DFT results

At the r2SCAN+rVV10 level, a Ga₇SbP₈Se₃₂(001) slab (I222, no. 23) shows a surface energy γ of 0.17 J/m2.

At the r2SCAN level, Al₃La₉N₂ (P3̄m1, no. 164) (remark: the magnetic order is undecided) shows a magnetization M of 0.10 μ_B/atom.

At the r2SCAN level, CoHfGe (Pnma, no. 62) shows an average volume per atom of 15.1 Å³/atom.

According to r2SCAN, without spin-orbit coupling, at 300 K, AlSiTe (R3̄m, no. 166) has an electron density-of-states effective mass of 2.46 mₑ and a m*_DOS,h of 0.79 mₑ.

At the r2SCAN level, Ni₆MgSi₄ (R3̄m, no. 166) shows a formation enthalpy of -0.41 eV per atom.

At the r2SCAN level, TiMg₄N₄ (P1̄, no. 2) shows a shear modulus G of 76 GPa and a Young's modulus E of 190 GPa.

According to r2SCAN, Mo3Ir (Pm-3n) has an average volume per atom of 15.3 Å³/atom.

At the r2SCAN level, ErCu3Se3 (P-31m) (remark: 4f moments left out) shows a magnetization M of 0.00 μ_B/atom.

According to r2SCAN, a neutral oxygen vacancy defect in IrNiMg₂O₆ (R3, no. 146) has a vacancy-induced change in total magnetic moment of -2 Bohr magnetons.

According to r2SCAN+rVV10, a SnRbF₃(0001) slab (R3̄, no. 148) (remark: about 0.8 eV less on a face of like energy) has an electron affinity at the semilocal level of 1.24 eV and a semilocal IP of 5.39 eV.

According to r2SCAN+DMFT at 600 K with J = 0.89 eV, Ru₆Ca₄O₁₉ (I23, no. 197) (j: 0.89, double counting: following, kelvin: 600) has a spectral weight on magnetic ions normalised to the total at the poorer edge of the DMFT energy gap, assigned 0 if there is no gap or a broad band sets it of 46 %.

According to the study of adsorption in HSE06 (starting from r2SCAN+rVV10's structures), the (100) surface of TiSnO4 (Cmmm) (slab: large) has a H adsorption energy (HSE06) of -1.23 eV.

At the r2SCAN+rVV10 level, a CuRh₂Ti(100) slab (Fm3̄m, no. 225) shows a surface energy γ of 2.61 J/m2.

Experiment gives BaSiO3 (P212121) a formation enthalpy of -1610 kJ/mol. At the r2SCAN level, BaSiO3 (P-1) shows a formation enthalpy of -3.21 eV per atom.

At the DD-RSH-CAM level, MgSiO₃ (Pbcn, no. 60) shows a calculated energy by which the lowest direct gap exceeds the band gap with the DD-RSH-CAM functional of 0.00 eV.

At the r2SCAN level, LuMnRu (Imma) shows a volumetric mass density of 10.65 g/cc, a formation energy with respect to competing phases of -33 meV atom⁻¹, a cohesive energy of the solid of 4.98 eV per atom and a total density of states (TDOS) at EF of 0.66 per eV per atom.

At the r2SCAN level, CaSr₂P₄ (Fdd2, no. 43) shows a minimum swap energy ΔE_swap over pairs of unlike atoms of 0.07 eV.

According to PBEsol, AlTa₃C (Cmcm, no. 63) has a formation enthalpy of -0.48 eV per atom.

According to r2SCAN, BiSrSbO₆ (P312, no. 149) has a bulk modulus of 92 GPa.

As measured, La3TaO7 (Cmcm) has a band gap of 4.6 eV (orthorhombic weberite). According to DD-r2SCANH with spin-orbit coupling, weberite-type La3TaO7 (Cmcm) has a calculated bandgap energy of 5.82 eV.

At the r2SCAN level, the (20-23) surface of hcp Hf (P63/mmc) shows a surface energy γ of 2.06 J/m2.

According to r2SCAN, Mn₂Li₆O₇ (P1̄, no. 2) has a maximum local moment m_max of 2.42 Bohr magnetons, a magnetisation μ0M of 0.00 T and a FM stabilisation energy against the most favourable competing order of -21 meV per magnetic atom.

At the r2SCAN level, C14 Laves phase Au₂K shows a formation enthalpy of -0.34 eV per atom.

According to r2SCAN, BaO3 (Aea2) has a calculated smallest direct gap of 2.99 eV.

At the band alignment in G0W0 (on r2SCAN's bands) level, the (0001) surface of B6As (R-3m) (remark: a learned potential puts a cut that couldn't be used 0.38 J/m² lower) shows an IP (G0W0) of 7.35 eV and an E_vac − E_CBM (G_0W_0) of 3.78 eV.

At the r2SCAN+rVV10 level, Sillén-type BiBaO₂Br shows an average volume per atom of 22.7 Å³/atom.

At the HSE06 with spin-orbit coupling where it matters, at 300 K level, AlReGe (I4mm, no. 107) shows a HSE06 hole DOS mass of 0.52 mₑ.

At the r2SCAN+U level, SnFeLaSrO₆ (Pc, no. 7) shows a volumetric mass density of 6.45 g/cc and a formation energy with respect to competing phases of 24 meV atom⁻¹.

At the RPBE level, the (221) surface of Sc3In5 (Cmmm) shows a N adsorption energy (RPBE) of -1.56 eV.

According to r2SCAN, ZnMn₇N₂ (P4/mmm, no. 123) has a formation enthalpy of -0.36 eV per atom.

According to HSE06, TaO(AsO4) (Pnma) has a calculated bandgap energy of 4.76 eV.

According to r2SCAN, AlCuGd (P6̄2m, no. 189) has an average volume per atom of 19.3 Å³/atom.